The (010) surface of Na2CN2 (C2/m) was studied in DFT-r2SCAN, where its surface formation energy equals 0.35 J m-2. Within DFT-r2SCAN, NiSO4 (Cmcm) is found to have a formation enthalpy of -1.41 eV per atom. Measurements on it find a formation enthalpy of -872.9 kJ/mol (298.15 K). Within DFT-r2SCAN, ordered AuCd0.75Zn0.25 (P-3m1) is found to have a net magnetic moment μ of 0.00 μB per atom. The (111) surface plane of OF2 (Aea2) was studied in DFT-r2SCAN, where its surface formation energy equals 0.03 J m-2. Ag2Cd3SiSe6 (Cc) was studied in r2SCAN+rVV10, where its modulus of elasticity in shear equals 16 GPa and its E equals 43 GPa. La2Ti4O11 (P63) was studied in HSE06, on the structure from r2SCAN, where its optical dielectric constant ε∞ calculated with HSE06 equals 5.38. LiMgCoNiGe2 (P4mm) was studied in DFT-r2SCAN, where its room-temperature resistivity equals 29.1 uOhm cm. Within DFT-PBEsol, Rb3Cu5Se5 (C2221) (wavelength: 2480, thickness: 10) is found to have a plasma energy (minimum over polarisation directions) of 0.13 eV, a ratio of the two largest principal plasma energies (smaller/larger) of 0.95, a spectral width of the transparent region above the lowest plasmon frequency of 1.20 eV, a spectral reflectance at 2480 nm of 55 %, a localised surface plasmon Q factor (−ε1/ε2) for 2480 nm light of 0.68 and a color coordinate L* of 34.